SrHfO3 [Cmcm], +3% biaxial strain in the (001) plane by optB88-vdW => E_strain 21.30 meV atom⁻¹, mean biaxial stress (tension positive) 7.925 GPa
SrBa4O5 [I4/m] by MACE-MPA-0 (machine-learned potential) => cell volume per atom 21.0 Å³/atom
Rh2AlSc [Immm] by PBEsol+DMFT => highest long-lived on-site d-electron moment in the paramagnetic (PM) phase 0.021 Bohr magnetons, max. d-shell μ_inst 1.165 Bohr magnetons, m*/m_band 1.030
AlIrMoW [F-43m] by DFT-LDA => N(E) within ~0.2 eV of EF 0.337 states/eV per atom, Fermi velocity averaged over the Fermi surface 3.616 10⁵ m/s
NiMoTiHf [P4mm] by r²SCAN => cell volume per atom 15.8 Å³/atom
Zn3BeS4 [P-43m] by BEEF-vdW => cell volume per atom 18.9 Å³/atom
AuPdRhZr [Pmmm] by HSE => lowest zone-center optical phonon frequency (negative if imaginary) 110.5 cm^-1
Zn4AuCu3 [P4/mmm], in the Pt3AuZn4 lattice by DFT-LDA => N(E) within ~0.2 eV of EF 0.260 states/eV per atom
Sn2GeSiO8 [C2/m] by GGA-PBEsol => calculated minimum vertical band gap 1.438 eV
As4Se3 [R-3m] by rVV10 => E_f -0.07 eV atom⁻¹
Al5P4Sb [R3m] by GGA-PBEsol => lowest zone-center optical phonon frequency (negative if imaginary) 47.46 cm^-1, lattice thermal conductivity at 300 K, averaged over x, y and z 25.65 W/m-K, 300 K lattice thermal conductivity (LTC) transverse to the c axis 34.02 W/m-K, average lattice thermal conductivity of the isotopically pure crystal at 300 K 25.81 W/m-K
Li3PS4 [I-42m] by HSE => calculated minimum vertical band gap 4.031 eV